Simulation summary

| formula | space group | system | functional | result | experiment |
|---|---|---|---|---|---|
| L11 AgPt | - | - | r2SCAN | unit-cell parameter a 2.797 angstrom; c-axis length 14.22 angstrom | - |
| monoclinic Hf6CN3 | #6 | Zr replacing Hf (Zr_Hf) (site 1 of 6), 8.33% Zr | r²SCAN+rVV10 | density of electronic states g(E) within roughly 0.4 eV on either side of the Fermi level 0.387 states/eV per atom | - |
| Ga5P4As | Imm2 | - | PW91 | directionally averaged hole effective mass (harmonic mean) 0.188 m₀ | - |
| Ta2O5 | Pmmn | (010) surface, 19.5 Å film | MACE-MPA-0 (machine-learned potential) | surface formation energy 0.69 J/m² | - |
| monoclinic AlGa4Sb5 | #8 | - | PBE0@PBE | calculated largest energy gap near the Fermi level 1.717 eV; calculated gap between the highest occupied and lowest unoccupied levels 1.717 eV | Al0.2Ga0.8Sb (alloy, F-43m): band gap 0.94 eV (300 K, cast ingot, p-type 8.6e17 to 2.8e18 cm-3, optical) |
| trigonal Nb2TaC3 | #164 | - | PBEsol | K0 326 GPa | - |
| trigonal CrZrCN(11-20) surface | #156 | 6.0 Å film | PBEsol | surface formation energy 1.41 J/m² | - |
| Ir4ZnAlB4 | C2/m | (110) surface, 11.3 Å film | PBE | vacuum work function 4.89 eV | - |